DFT results

Q: What does r²SCAN give for NiPd<sub>2</sub>AuAl<sub>4</sub> in R-3m?
A: The n(Ni 3d) per atom summed over filled states is 9.0, the centroid of the occupied Ni 3d PDOS (E<sub>F</sub> = 0) is -2.12 eV, the n(Pd 4d) per atom summed over filled states is 9.4, the centroid of the occupied Pd 4d PDOS (E<sub>F</sub> = 0) is -4.26 eV, the n(Au 5d) per atom summed over filled states is 9.6 and the centroid of the occupied Au 5d PDOS (E<sub>F</sub> = 0) is -6.24 eV.

Q: What does r²SCAN give for Sr2LaSbO6 in R-3?
A: The n(La 5d) per atom summed over filled states is 1.3, the band center ε_5d − E<sub>VBM</sub> of occupied La states is -2.09 eV, the n(La 4f) per atom summed over filled states is 0.3, the band center ε_4f − E<sub>VBM</sub> of occupied La states is -1.09 eV, the n(Sb 5s) per atom summed over filled states is 0.7 and the band center ε_5s − E<sub>VBM</sub> of occupied Sb states is -6.80 eV.

Task: estimate the r2SCAN+U result for Ba<sub>3</sub>Mn<sub>2</sub>O<sub>6</sub> in I4/mmm.
Answer: n(Ba 5p) per atom summed over filled states 5.9, centroid of the occupied Ba 5p PDOS (E<sub>F</sub> = 0) -11.36 eV, n(Mn 3d) per atom summed over filled states 5.0, centroid of the occupied Mn 3d PDOS (E<sub>F</sub> = 0) -3.89 eV, n(O 2p) per atom summed over filled states 5.2 and centroid of the occupied O 2p PDOS (E<sub>F</sub> = 0) -2.68 eV

Task: estimate the r²SCAN result for AgCuMg₂As₂ in No. 6.
Answer: n(Cu 3d) per atom summed over filled states 9.8, centroid of the occupied Cu 3d PDOS (E<sub>F</sub> = 0) -3.96 eV, n(Ag 4d) per atom summed over filled states 9.8, centroid of the occupied Ag 4d PDOS (E<sub>F</sub> = 0) -6.15 eV, n(As 4s) per atom summed over filled states 1.8 and centroid of the occupied As 4s PDOS (E<sub>F</sub> = 0) -11.59 eV

Task: estimate the r2SCAN+rVV10 result for BiZnO<sub>2</sub>F in P2<sub>1</sub>/m.
Answer: n(Bi 6s) per atom summed over filled states 1.7, band center ε_6s − E<sub>VBM</sub> of occupied Bi states -8.28 eV, n(Bi 6p) per atom summed over filled states 1.4, band center ε_6p − E<sub>VBM</sub> of occupied Bi states -3.41 eV, n(Zn 3d) per atom summed over filled states 9.9 and band center ε_3d − E<sub>VBM</sub> of occupied Zn states -4.28 eV

Q: What does r²SCAN give for K<sub>2</sub>PaSi<sub>3</sub>O<sub>9</sub> in P6<sub>3</sub>/m?
A: The n(K 3p) per atom summed over filled states is 6.0, the band center ε_3p − E<sub>VBM</sub> of occupied K states is -15.69 eV, the n(Pa 6d) per atom summed over filled states is 1.4, the band center ε_6d − E<sub>VBM</sub> of occupied Pa states is -6.91 eV, the n(Pa 5f) per atom summed over filled states is 1.8 and the band center ε_5f − E<sub>VBM</sub> of occupied Pa states is -2.29 eV.

Q: What does r²SCAN give for BaCu<sub>4</sub>Sn<sub>2</sub> in I4/mcm?
A: The n(Sn 5p) per atom summed over filled states is 3.6 and the centroid of the occupied Sn 5p PDOS (E<sub>F</sub> = 0) is -2.81 eV.

Q: What does r²SCAN give for K<sub>2</sub>TlF<sub>3</sub> in C2/m?
A: The n(F 2p) per atom summed over filled states is 5.8 and the band center ε_2p − E<sub>VBM</sub> of occupied F states is -2.13 eV.

Task: estimate the r²SCAN result for Mn<sub>2</sub>CoGe in Imm2.
Answer: n(Mn 3d) per atom summed over filled states 5.7, centroid of the occupied Mn 3d PDOS (E<sub>F</sub> = 0) -3.13 eV, n(Co 3d) per atom summed over filled states 7.8, centroid of the occupied Co 3d PDOS (E<sub>F</sub> = 0) -2.79 eV, n(Ge 4s) per atom summed over filled states 1.5 and centroid of the occupied Ge 4s PDOS (E<sub>F</sub> = 0) -9.99 eV

Q: What does r²SCAN give for Cu2AuGa in Pmmn?
A: The n(Ga 4p) per atom summed over filled states is 2.7 and the centroid of the occupied Ga 4p PDOS (E<sub>F</sub> = 0) is -4.14 eV.

Task: estimate the r²SCAN result for AgCrSe<sub>2</sub> in R-3m.
Answer: n(Ag 4d) per atom summed over filled states 9.9, band center ε_4d − E<sub>VBM</sub> of occupied Ag states -3.73 eV, n(Cr 3d) per atom summed over filled states 4.7, band center ε_3d − E<sub>VBM</sub> of occupied Cr states -2.33 eV, n(Se 4p) per atom summed over filled states 4.7 and band center ε_4p − E<sub>VBM</sub> of occupied Se states -3.21 eV

Q: What does r2SCAN+rVV10 give for CsPbRuBr<sub>6</sub> in C2?
A: The n(Cs 5p) per atom summed over filled states is 6.0, the band center ε_5p − E<sub>VBM</sub> of occupied Cs states is -8.06 eV, the n(Pb 6s) per atom summed over filled states is 2.0, the band center ε_6s − E<sub>VBM</sub> of occupied Pb states is -7.45 eV, the n(Pb 6p) per atom summed over filled states is 1.4 and the n(Ru 4d) per atom summed over filled states is 6.8.

Q: What does r2SCAN+U give for Mn<sub>2</sub>Ti<sub>3</sub>W(PO<sub>4</sub>)<sub>6</sub> in R3?
A: The n(Mn 3d) per atom summed over filled states is 5.1, the band center ε_3d − E<sub>VBM</sub> of occupied Mn states is -4.01 eV, the n(Ti 3d) per atom summed over filled states is 1.9, the band center ε_3d − E<sub>VBM</sub> of occupied Ti states is -5.52 eV, the n(W 5d) per atom summed over filled states is 3.9 and the band center ε_5d − E<sub>VBM</sub> of occupied W states is -2.99 eV.

Q: What does r2SCAN+rVV10 give for C6H4N2O6 in P21/c?
A: The n(N 2p) per atom summed over filled states is 1.8 and the band center ε_2p − E<sub>VBM</sub> of occupied N states is -7.73 eV.

Task: estimate the r²SCAN result for Cu12Ga3Al in P4/mmm.
Answer: n(Cu 3d) per atom summed over filled states 9.7, centroid of the occupied Cu 3d PDOS (E<sub>F</sub> = 0) -3.46 eV, n(Ga 4s) per atom summed over filled states 1.3, centroid of the occupied Ga 4s PDOS (E<sub>F</sub> = 0) -7.21 eV, n(Ga 4p) per atom summed over filled states 2.8 and centroid of the occupied Ga 4p PDOS (E<sub>F</sub> = 0) -4.13 eV

Q: What does r²SCAN give for AgZn<sub>6</sub>Al in P4/mmm?
A: The n(Ag 4d) per atom summed over filled states is 9.8, the centroid of the occupied Ag 4d PDOS (E<sub>F</sub> = 0) is -5.68 eV, the n(Zn 3d) per atom summed over filled states is 10, the centroid of the occupied Zn 3d PDOS (E<sub>F</sub> = 0) is -7.91 eV, the n(Al 3p) per atom summed over filled states is 3.3 and the centroid of the occupied Al 3p PDOS (E<sub>F</sub> = 0) is -4.38 eV.

Q: What does r2SCAN+rVV10 give for La3GeS6 in Cmc21?
A: The n(S 3p) per atom summed over filled states is 4.6 and the band center ε_3p − E<sub>VBM</sub> of occupied S states is -3.19 eV.

Q: What does r²SCAN give for Y<sub>2</sub>Ni<sub>3</sub>CuGa<sub>4</sub> in P-4m2?
A: The n(Ga 4s) per atom summed over filled states is 1.2, the centroid of the occupied Ga 4s PDOS (E<sub>F</sub> = 0) is -6.79 eV, the n(Ga 4p) per atom summed over filled states is 2.5 and the centroid of the occupied Ga 4p PDOS (E<sub>F</sub> = 0) is -2.89 eV.

Task: estimate the r²SCAN result for Sc<sub>3</sub>N<sub>2</sub>S in P-3m1.
Answer: n(Sc 3d) per atom summed over filled states 1.5, centroid of the occupied Sc 3d PDOS (E<sub>F</sub> = 0) -3.85 eV, n(N 2p) per atom summed over filled states 4.3, centroid of the occupied N 2p PDOS (E<sub>F</sub> = 0) -4.24 eV, n(S 3p) per atom summed over filled states 4.8 and centroid of the occupied S 3p PDOS (E<sub>F</sub> = 0) -5.01 eV

Task: estimate the r2SCAN+U result for In<sub>2</sub>VF<sub>6</sub> in P2<sub>1</sub>/c.
Answer: n(In 5s) per atom summed over filled states 1.2, band center ε_5s − E<sub>VBM</sub> of occupied In states -3.68 eV, n(In 5p) per atom summed over filled states 0.7, band center ε_5p − E<sub>VBM</sub> of occupied In states -4.75 eV, n(V 3d) per atom summed over filled states 2.9 and band center ε_3d − E<sub>VBM</sub> of occupied V states -3.50 eV

Task: estimate the r²SCAN result for Zr<sub>2</sub>CuAs<sub>3</sub> in P-4m2.
Answer: n(Zr 4d) per atom summed over filled states 3.0, centroid of the occupied Zr 4d PDOS (E<sub>F</sub> = 0) -2.64 eV, n(Cu 3d) per atom summed over filled states 9.7, centroid of the occupied Cu 3d PDOS (E<sub>F</sub> = 0) -3.07 eV, n(As 4s) per atom summed over filled states 1.6 and centroid of the occupied As 4s PDOS (E<sub>F</sub> = 0) -10.89 eV

Q: What does r²SCAN give for TiCrAs in P-62m?
A: The n(As 4p) per atom summed over filled states is 3.9 and the centroid of the occupied As 4p PDOS (E<sub>F</sub> = 0) is -4.83 eV.

Task: estimate the r²SCAN result for Ag<sub>2</sub>GaAl in Pmm2.
Answer: n(Ag 4d) per atom summed over filled states 9.8, centroid of the occupied Ag 4d PDOS (E<sub>F</sub> = 0) -5.61 eV, n(Ga 4s) per atom summed over filled states 1.3, centroid of the occupied Ga 4s PDOS (E<sub>F</sub> = 0) -6.20 eV, n(Ga 4p) per atom summed over filled states 2.3 and centroid of the occupied Ga 4p PDOS (E<sub>F</sub> = 0) -4.11 eV

Q: What does r²SCAN give for YTaON<sub>2</sub> in P-1?
A: The n(Y 4d) per atom summed over filled states is 1.3, the band center ε_4d − E<sub>VBM</sub> of occupied Y states is -3.04 eV, the n(Ta 5d) per atom summed over filled states is 2.6, the band center ε_5d − E<sub>VBM</sub> of occupied Ta states is -3.76 eV, the n(O 2p) per atom summed over filled states is 5.0 and the band center ε_2p − E<sub>VBM</sub> of occupied O states is -3.74 eV.